Simulation summary

formula, system, functional, remark, built-in potential at zero displacement field (top minus bottom electron barrier) [V]
"Mo/o-Hf0.5Zr0.5O2/Mo stack in short circuit ((001)-oriented Pca2_1 film, (110)-oriented metal)", "8 cation planes thick, ordered alloy, bcc Mo strained to fit the film, abrupt single-domain model, polarization counted from cubic fluorite, with Nb in place of all the outermost cations and 1/2 O added for each outermost cation at its top interface", r²SCAN+rVV10, "not checked against measurements; such voltages were far off in lab checks, mostly with the wrong sign", 0.32
a shorted capacitor of tetragonal (P4mm) BaTiO3 (001) between RuO2-ended SrRuO3(001) electrodes, "17 cation planes thick, ending in BaO, cubic perovskite SrRuO3 strained to fit the film, abrupt single-domain model, with Pb in place of all the outermost cations at its top interface", PBEsol on r²SCAN+rVV10 geometries, "not checked against measurements; sensitive to spin; a band edge may be pinned at the Fermi level; a band edge is near the Fermi level in r2SCAN+rVV10, so carriers may spill into the film; such voltages were far off in lab checks, mostly with the wrong sign", -0.06
"W/o-Hf0.5Zr0.5O2/W stack in short circuit ((001)-oriented Pca2_1 film, (110)-oriented metal)", "thickness: 8 cation planes, alloy: ordered, electrodes: bcc W strained to the film, model: abrupt, single-domain, P reference: cubic fluorite, top interface: 1/2 added O per outermost cation", TASK on r²SCAN+rVV10 geometries, "not checked against measurements; such voltages were far off in lab checks, mostly with the wrong sign", -0.15
"Ru/o-Hf0.5Zr0.5O2/Ru stack in short circuit ((111)-oriented Pca2_1 film, (0001)-oriented metal)", "6 cation planes thick, ordered alloy, hcp Ru strained to fit the film, abrupt single-domain model, polarization counted from cubic fluorite, with 1/2 O removed and 1/2 F added for each outermost cation at its top interface", TASK on r²SCAN+rVV10 geometries, "not checked against measurements; such voltages were far off in lab checks, mostly with the wrong sign", -0.17
short-circuited thin-film capacitor of (001)-oriented P4mm PbTiO3 contacted by the RuO2 planes of two SrRuO3(001) electrodes, "17 cation planes thick, ending in PbO, cubic perovskite SrRuO3 strained to fit the film, abrupt single-domain model, with Ba in place of all the outermost cations at its top interface", TASK on r²SCAN+rVV10 geometries, "not checked against measurements; carriers spilled into the film in r2SCAN+rVV10, so barriers and fields reflect a pinned band edge, not the interface; sensitive to spin; a band edge is near the Fermi level in r2SCAN+rVV10, so carriers may spill into the film; such voltages were far off in lab checks, mostly with the wrong sign", -0.13
"metal–ferroelectric–metal stack (P4mm PbTiO3 (001) film, IrAl (001) electrodes with Ir termination, short-circuited)", "16 cation planes thick, ending in TiO2 below and PbO above, CsCl-type IrAl strained to fit the film, abrupt single-domain model", r²SCAN+rVV10, "not checked against measurements; the electrode is strained by up to 8.3%; carriers spilled into the film in r2SCAN+rVV10, so barriers and fields reflect a pinned band edge, not the interface; such voltages were far off in lab checks, mostly with the wrong sign", 0.47
T-phase (P4mm) PbTiO3 (001) layer between two grounded Pt (001) contacts, "17 cation planes thick, ending in PbO, fcc Pt strained to fit the film, abrupt single-domain model, with Ca in place of all the outermost cations at its top interface", r²SCAN+rVV10, "not checked against measurements; carriers spilled into the film in r2SCAN+rVV10, so barriers and fields reflect a pinned band edge, not the interface; such voltages were far off in lab checks, mostly with the wrong sign", -0.62
orthorhombic (Pca2_1) Hf0.5Zr0.5O2(001) ferroelectric capacitor with Ti-terminated TiN(111) electrodes at zero bias, "8 cation planes thick, ordered alloy, rock-salt TiN strained to fit the film, abrupt single-domain model, polarization counted from cubic fluorite, with 1/2 N added for each outermost cation at its top interface", r²SCAN+rVV10, "not checked against measurements; a band edge is near the Fermi level in r2SCAN+rVV10, so carriers may spill into the film; such voltages were far off in lab checks, mostly with the wrong sign", 0.07